DFT results

When CuAl₂AsSe₂ (I4̄m2) is calculated with r2SCAN, the r.m.s. amplitude of thermal vibration of Cu along the c-axis at T = 298 K is 0.132 Å, the u_rms of Cu perpendicular to c at 298 K is 0.128 Å, the r.m.s. amplitude of thermal vibration of Al along the c-axis at T = 298 K is 0.095 Å, the u_rms of Al perpendicular to c at 298 K is 0.093 Å, the r.m.s. amplitude of thermal vibration of As along the c-axis at T = 298 K is 0.089 Å and the u_rms of As perpendicular to c at 298 K is 0.086 Å.
We ran r2SCAN on Na₂HPO₃ (P2₁/c) and found that its rms displacement of P along the a axis at 298 K is 0.102 Å, its square root of the b-axis mean-square displacement of P at 298 K is 0.098 Å, its r.m.s. amplitude of thermal vibration of P along the c-axis at T = 298 K is 0.090 Å, its rms displacement of O along the a axis at 298 K is 0.129 Å, its square root of the b-axis mean-square displacement of O at 298 K is 0.130 Å and its r.m.s. amplitude of thermal vibration of O along the c-axis at T = 298 K is 0.113 Å.
When SrP (P6̄2m) is calculated with r²SCAN+rVV10, the r.m.s. amplitude of thermal vibration of Sr along the c-axis at T = 298 K is 0.093 Å, the u_rms of Sr perpendicular to c at 298 K is 0.093 Å, the r.m.s. amplitude of thermal vibration of P along the c-axis at T = 298 K is 0.090 Å and the u_rms of P perpendicular to c at 298 K is 0.098 Å.
We ran r2SCAN on SrTi₄(PO₄)₆ (R3̄) and found that its r.m.s. amplitude of thermal vibration of Sr along the c-axis at T = 298 K is 0.065 Å, its u_rms of Sr perpendicular to c at 298 K is 0.201 Å, its r.m.s. amplitude of thermal vibration of Ti along the c-axis at T = 298 K is 0.064 Å, its u_rms of Ti perpendicular to c at 298 K is 0.070 Å, its r.m.s. amplitude of thermal vibration of P along the c-axis at T = 298 K is 0.070 Å and its u_rms of P perpendicular to c at 298 K is 0.068 Å.
We ran r²SCAN+U on CaNi₂TeO₆ (R3) and found that its r.m.s. amplitude of thermal vibration of O along the c-axis at T = 298 K is 0.078 Å and its u_rms of O perpendicular to c at 298 K is 0.075 Å.
When BiP₃O₉ (P2₁/c) is calculated with r2SCAN, the rms displacement of O along the a axis at 298 K is 0.121 Å, the square root of the b-axis mean-square displacement of O at 298 K is 0.110 Å and the r.m.s. amplitude of thermal vibration of O along the c-axis at T = 298 K is 0.114 Å.
We ran r2SCAN on CaTeO₃ (P2₁) and found that its rms displacement of Ca along the a axis at 298 K is 0.123 Å, its square root of the b-axis mean-square displacement of Ca at 298 K is 0.096 Å, its r.m.s. amplitude of thermal vibration of Ca along the c-axis at T = 298 K is 0.096 Å, its rms displacement of Te along the a axis at 298 K is 0.113 Å, its square root of the b-axis mean-square displacement of Te at 298 K is 0.101 Å and its r.m.s. amplitude of thermal vibration of Te along the c-axis at T = 298 K is 0.099 Å.
When LaSF (P6₃/mmc) is calculated with r2SCAN, the r.m.s. amplitude of thermal vibration of La along the c-axis at T = 298 K is 0.089 Å, the u_rms of La perpendicular to c at 298 K is 0.073 Å, the r.m.s. amplitude of thermal vibration of S along the c-axis at T = 298 K is 0.085 Å, the u_rms of S perpendicular to c at 298 K is 0.097 Å, the r.m.s. amplitude of thermal vibration of F along the c-axis at T = 298 K is 0.129 Å and the u_rms of F perpendicular to c at 298 K is 0.085 Å.
We ran r2SCAN on Be₂Ge₂AsP₃ (C2) and found that its rms displacement of Be along the a axis at 298 K is 0.088 Å, its square root of the b-axis mean-square displacement of Be at 298 K is 0.087 Å, its r.m.s. amplitude of thermal vibration of Be along the c-axis at T = 298 K is 0.087 Å, its rms displacement of Ge along the a axis at 298 K is 0.074 Å, its square root of the b-axis mean-square displacement of Ge at 298 K is 0.074 Å and its r.m.s. amplitude of thermal vibration of Ge along the c-axis at T = 298 K is 0.074 Å.
When Ca₅TaN₅ (Pbcm) is calculated with r2SCAN, the rms displacement of Ca along the a axis at 298 K is 0.082 Å, the square root of the b-axis mean-square displacement of Ca at 298 K is 0.083 Å, the r.m.s. amplitude of thermal vibration of Ca along the c-axis at T = 298 K is 0.081 Å, the rms displacement of Ta along the a axis at 298 K is 0.063 Å, the square root of the b-axis mean-square displacement of Ta at 298 K is 0.060 Å and the r.m.s. amplitude of thermal vibration of Ta along the c-axis at T = 298 K is 0.060 Å.
We ran r2SCAN on RbZnBP₂O₈ (P1̄) and found that its rms displacement of B along the a axis at 298 K is 0.086 Å, its square root of the b-axis mean-square displacement of B at 298 K is 0.102 Å, its r.m.s. amplitude of thermal vibration of B along the c-axis at T = 298 K is 0.093 Å, its rms displacement of P along the a axis at 298 K is 0.088 Å, its square root of the b-axis mean-square displacement of P at 298 K is 0.096 Å and its r.m.s. amplitude of thermal vibration of P along the c-axis at T = 298 K is 0.086 Å.
We ran r2SCAN on Ba₃NF₃ (P2₁/m) and found that its rms displacement of F along the a axis at 298 K is 0.140 Å, its square root of the b-axis mean-square displacement of F at 298 K is 0.124 Å and its r.m.s. amplitude of thermal vibration of F along the c-axis at T = 298 K is 0.130 Å.
We ran r2SCAN on enargite-type Cu₃SbS₄ and found that its rms displacement of S along the a axis at 298 K is 0.102 Å, its square root of the b-axis mean-square displacement of S at 298 K is 0.101 Å and its r.m.s. amplitude of thermal vibration of S along the c-axis at T = 298 K is 0.096 Å.
We ran r²SCAN+rVV10 on C₆H₁₀CdCl₄N₂ (P2₁/c) and found that its rms displacement of N along the a axis at 298 K is 0.139 Å, its square root of the b-axis mean-square displacement of N at 298 K is 0.185 Å, its r.m.s. amplitude of thermal vibration of N along the c-axis at T = 298 K is 0.182 Å, its rms displacement of H along the a axis at 298 K is 0.191 Å, its square root of the b-axis mean-square displacement of H at 298 K is 0.247 Å and its r.m.s. amplitude of thermal vibration of H along the c-axis at T = 298 K is 0.244 Å.
We ran r2SCAN on Cu₄ZnFeGe₂S₈ (Amm2) and found that its rms displacement of Fe along the a axis at 298 K is 0.094 Å, its square root of the b-axis mean-square displacement of Fe at 298 K is 0.095 Å, its r.m.s. amplitude of thermal vibration of Fe along the c-axis at T = 298 K is 0.105 Å, its rms displacement of Ge along the a axis at 298 K is 0.085 Å, its square root of the b-axis mean-square displacement of Ge at 298 K is 0.086 Å and its r.m.s. amplitude of thermal vibration of Ge along the c-axis at T = 298 K is 0.085 Å.
When C₄H₁₄F₂N₂O₁₀P₂U₂ (P1̄) is calculated with r²SCAN+rVV10, the rms displacement of F along the a axis at 298 K is 0.186 Å, the square root of the b-axis mean-square displacement of F at 298 K is 0.109 Å and the r.m.s. amplitude of thermal vibration of F along the c-axis at T = 298 K is 0.157 Å.
We ran r²SCAN+U on Zn₂FeSbO₆ (R3) and found that its r.m.s. amplitude of thermal vibration of Zn along the c-axis at T = 298 K is 0.097 Å, its u_rms of Zn perpendicular to c at 298 K is 0.073 Å, its r.m.s. amplitude of thermal vibration of Fe along the c-axis at T = 298 K is 0.068 Å, its u_rms of Fe perpendicular to c at 298 K is 0.063 Å, its r.m.s. amplitude of thermal vibration of Sb along the c-axis at T = 298 K is 0.057 Å and its u_rms of Sb perpendicular to c at 298 K is 0.053 Å.
When Sr₂Zn₂O₂TeS (P3m1) is calculated with r2SCAN, the r.m.s. amplitude of thermal vibration of Te along the c-axis at T = 298 K is 0.102 Å, the u_rms of Te perpendicular to c at 298 K is 0.098 Å, the r.m.s. amplitude of thermal vibration of S along the c-axis at T = 298 K is 0.099 Å and the u_rms of S perpendicular to c at 298 K is 0.093 Å.
We ran r2SCAN on ekanite (Ca₂ThSi₈O₂₀) and found that its r.m.s. amplitude of thermal vibration of O along the c-axis at T = 298 K is 0.119 Å and its u_rms of O perpendicular to c at 298 K is 0.113 Å.
We ran r²SCAN+U+rVV10 on Cs₂CoCl₄ (Pnma) and found that its rms displacement of Cl along the a axis at 298 K is 0.177 Å, its square root of the b-axis mean-square displacement of Cl at 298 K is 0.198 Å and its r.m.s. amplitude of thermal vibration of Cl along the c-axis at T = 298 K is 0.210 Å.
When YO (R3̄m) is calculated with r2SCAN, the r.m.s. amplitude of thermal vibration of Y along the c-axis at T = 298 K is 0.075 Å, the u_rms of Y perpendicular to c at 298 K is 0.074 Å, the r.m.s. amplitude of thermal vibration of O along the c-axis at T = 298 K is 0.072 Å and the u_rms of O perpendicular to c at 298 K is 0.084 Å.
When Pb₂PdBr₆ (P2₁/c) is calculated with r²SCAN+rVV10, the rms displacement of Br along the a axis at 298 K is 0.138 Å, the square root of the b-axis mean-square displacement of Br at 298 K is 0.152 Å and the r.m.s. amplitude of thermal vibration of Br along the c-axis at T = 298 K is 0.161 Å.
We ran r2SCAN on MgAl₂Si₂ (P3̄m1) and found that its r.m.s. amplitude of thermal vibration of Mg along the c-axis at T = 298 K is 0.117 Å, its u_rms of Mg perpendicular to c at 298 K is 0.131 Å, its r.m.s. amplitude of thermal vibration of Al along the c-axis at T = 298 K is 0.102 Å, its u_rms of Al perpendicular to c at 298 K is 0.092 Å, its r.m.s. amplitude of thermal vibration of Si along the c-axis at T = 298 K is 0.095 Å and its u_rms of Si perpendicular to c at 298 K is 0.091 Å.
When Sc3NiC4 (Immm) is calculated with r2SCAN, the rms displacement of C along the a axis at 298 K is 0.076 Å, the square root of the b-axis mean-square displacement of C at 298 K is 0.060 Å and the r.m.s. amplitude of thermal vibration of C along the c-axis at T = 298 K is 0.064 Å.
When K₆SnBr₈ (R3̄) is calculated with r²SCAN+rVV10, the r.m.s. amplitude of thermal vibration of K along the c-axis at T = 298 K is 0.167 Å, the u_rms of K perpendicular to c at 298 K is 0.177 Å, the r.m.s. amplitude of thermal vibration of Sn along the c-axis at T = 298 K is 0.146 Å, the u_rms of Sn perpendicular to c at 298 K is 0.145 Å, the r.m.s. amplitude of thermal vibration of Br along the c-axis at T = 298 K is 0.176 Å and the u_rms of Br perpendicular to c at 298 K is 0.168 Å.
We ran r2SCAN on titanite-type CaAlSiO₄F and found that its rms displacement of Ca along the a axis at 298 K is 0.093 Å, its square root of the b-axis mean-square displacement of Ca at 298 K is 0.062 Å, its r.m.s. amplitude of thermal vibration of Ca along the c-axis at T = 298 K is 0.124 Å, its rms displacement of Al along the a axis at 298 K is 0.061 Å, its square root of the b-axis mean-square displacement of Al at 298 K is 0.060 Å and its r.m.s. amplitude of thermal vibration of Al along the c-axis at T = 298 K is 0.059 Å.
We ran r2SCAN on Zr2Ni2AlBi (I-42d) and found that its r.m.s. amplitude of thermal vibration of Zr along the c-axis at T = 298 K is 0.065 Å, its u_rms of Zr perpendicular to c at 298 K is 0.066 Å, its r.m.s. amplitude of thermal vibration of Ni along the c-axis at T = 298 K is 0.070 Å, its u_rms of Ni perpendicular to c at 298 K is 0.069 Å, its r.m.s. amplitude of thermal vibration of Al along the c-axis at T = 298 K is 0.072 Å and its u_rms of Al perpendicular to c at 298 K is 0.076 Å.
When LaHfNbO6 (P-31c) is calculated with r2SCAN, the r.m.s. amplitude of thermal vibration of La along the c-axis at T = 298 K is 0.071 Å, the u_rms of La perpendicular to c at 298 K is 0.097 Å, the r.m.s. amplitude of thermal vibration of Hf along the c-axis at T = 298 K is 0.091 Å, the u_rms of Hf perpendicular to c at 298 K is 0.066 Å, the r.m.s. amplitude of thermal vibration of Nb along the c-axis at T = 298 K is 0.087 Å and the u_rms of Nb perpendicular to c at 298 K is 0.066 Å.
When BaSr₂Y₆O₁₂ (P6̄) is calculated with r2SCAN, the r.m.s. amplitude of thermal vibration of Ba along the c-axis at T = 298 K is 0.103 Å, the u_rms of Ba perpendicular to c at 298 K is 0.111 Å, the r.m.s. amplitude of thermal vibration of Sr along the c-axis at T = 298 K is 0.071 Å, the u_rms of Sr perpendicular to c at 298 K is 0.082 Å, the r.m.s. amplitude of thermal vibration of Y along the c-axis at T = 298 K is 0.061 Å and the u_rms of Y perpendicular to c at 298 K is 0.069 Å.
We ran r2SCAN on Sr2Fe2OSe2F2 (I4/mmm) and found that its r.m.s. amplitude of thermal vibration of Sr along the c-axis at T = 298 K is 0.106 Å, its u_rms of Sr perpendicular to c at 298 K is 0.086 Å, its r.m.s. amplitude of thermal vibration of Fe along the c-axis at T = 298 K is 0.116 Å, its u_rms of Fe perpendicular to c at 298 K is 0.090 Å, its r.m.s. amplitude of thermal vibration of O along the c-axis at T = 298 K is 0.154 Å and its u_rms of O perpendicular to c at 298 K is 0.080 Å.
We ran r²SCAN+U on YBi₂FeO₆ (R3) and found that its r.m.s. amplitude of thermal vibration of Y along the c-axis at T = 298 K is 0.085 Å, its u_rms of Y perpendicular to c at 298 K is 0.083 Å, its r.m.s. amplitude of thermal vibration of Bi along the c-axis at T = 298 K is 0.090 Å, its u_rms of Bi perpendicular to c at 298 K is 0.096 Å, its r.m.s. amplitude of thermal vibration of Fe along the c-axis at T = 298 K is 0.088 Å and its u_rms of Fe perpendicular to c at 298 K is 0.076 Å.
When CsPr(CO₃)₂ (P1̄) is calculated with r2SCAN, the rms displacement of Cs along the a axis at 298 K is 0.123 Å, the square root of the b-axis mean-square displacement of Cs at 298 K is 0.136 Å, the r.m.s. amplitude of thermal vibration of Cs along the c-axis at T = 298 K is 0.139 Å, the rms displacement of Pr along the a axis at 298 K is 0.090 Å, the square root of the b-axis mean-square displacement of Pr at 298 K is 0.093 Å and the r.m.s. amplitude of thermal vibration of Pr along the c-axis at T = 298 K is 0.083 Å.